Formula	Space group	System	Functional	Remark	Substitutional energy [eV]
B₃N₂P	P3m1	S_{N} (site 2 of 2), sublattice concentration 1/8	revTPSS	doubtful: it includes the strain energy of another functional's geometry	3.23